Q: What does PET-OMat-S (machine-learned potential) give for MoNi (space group R-3m)?
A: The elastic constant C11 is 248.2 GPa, the elastic constant C12 is 232.5 GPa, the elastic constant C13 is 117.9 GPa, the elastic constant C33 is 363.0 GPa and the elastic constant C44 is 68.50 GPa.

Task: estimate the DFT-LDA result for CuO (space group P42/mnm) (remark: doubtful: the cell is unstable against strain in DFT).
Answer: elastic constant C11 212.6 GPa, elastic constant C12 147.3 GPa, elastic constant C13 146.9 GPa, elastic constant C33 197.0 GPa and elastic constant C44 -30.53 GPa

Task: estimate the PET-OMat-S (machine-learned potential) result for Pt2TlZn (space group P4/mmm).
Answer: elastic constant C11 160.7 GPa, elastic constant C12 88.45 GPa, elastic constant C13 106.9 GPa, elastic constant C33 139.3 GPa and elastic constant C44 -20.18 GPa

Task: estimate the DFT (PBEsol) result for YScO3 (space group P3m1) (remark: doubtful: the cell is unstable against strain in DFT).
Answer: elastic constant C11 261.5 GPa, elastic constant C12 163.5 GPa, elastic constant C13 105.1 GPa, elastic constant C33 178.7 GPa and elastic constant C44 84.88 GPa

Task: estimate the SevenNet-l3i5 (machine-learned potential) result for MoSiC2 (space group P-4m2) (remark: doubtful: it relaxed to a cell whose proportions differ from the given one's by over 8%).
Answer: elastic constant C11 362.5 GPa, elastic constant C12 93.50 GPa, elastic constant C13 220.2 GPa, elastic constant C33 406.0 GPa and elastic constant C44 -13.27 GPa

Q: What does MACE-MPA-0 (machine-learned potential) give for Au6InSn (space group P4/mmm)?
A: The elastic constant C11 is 111.8 GPa, the elastic constant C12 is 96.35 GPa, the elastic constant C13 is 96.45 GPa, the elastic constant C33 is 111.3 GPa and the elastic constant C44 is -0.95 GPa.

Task: estimate the MACE-MPA-0 (machine-learned potential) result for TiN (space group Fm-3m) (on the lattice of InN).
Answer: elastic constant C11 13.36 GPa, elastic constant C12 39.06 GPa and elastic constant C44 80.21 GPa

Task: estimate the MACE-MPA-0 (machine-learned potential) result for Mo2Co (space group Fm-3m) (remark: doubtful: the cell is unstable against strain in DFT).
Answer: elastic constant C11 246.8 GPa, elastic constant C12 200.4 GPa and elastic constant C44 -13.90 GPa

Q: What does PET-OMat-S (machine-learned potential) give for C5SnN8 (space group I-4)?
A: The elastic constant C11 is 132.1 GPa, the elastic constant C12 is 120.1 GPa, the elastic constant C13 is 76.36 GPa, the elastic constant C33 is 415.4 GPa and the elastic constant C44 is 65.59 GPa.

Task: estimate the SevenNet-0 (machine-learned potential) result for rhombohedral double perovskite Ba2BiTaO6 (remark: doubtful: the cell is unstable against strain in DFT).
Answer: elastic constant C11 167.2 GPa, elastic constant C12 135.0 GPa, elastic constant C13 93.81 GPa, elastic constant C33 170.0 GPa and elastic constant C44 29.73 GPa

Q: What does PBE+D3(BJ) give for GeSSe (space group P3m1) (remark: doubtful)?
A: The elastic constant C11 is 98.70 GPa.

Task: estimate the DFT (PBEsol) result for TiSi2 (space group Fm-3m) (remark: doubtful: the cell is unstable against strain in DFT).
Answer: elastic constant C11 2.86 GPa, elastic constant C12 142.3 GPa and elastic constant C44 -55.35 GPa